formula, space group, method, Bader partial charge averaged over Hf sites [e], Bader partial charge averaged over Zr sites [e], Bader partial charge averaged over Bi sites [e]
HfZrBi4, #97, r2SCAN+rVV10, 1.16, 1.15, -0.58